Simulation summary

Calculations on Rb3OI [Pm-3m, cubic] with SevenNet-0 (machine-learned potential) yield a longitudinal acoustic velocity (polycrystalline average) of 2.523 km/s, a transverse sound velocity vt of the polycrystalline aggregate of 1.460 km/s and a θD from elastic constants of 146.3 K.